{"compound": "Cs2Rb2IrCuC4", "space_group": "P3m1", "method": "r²SCAN", "remark": "doubtful: it includes the strain energy of another functional's geometry", "formation energy referenced to the P-3m1 phases of Rb4IrCuC4 and Cs4IrCuC4 [meV per atom]": 6.166}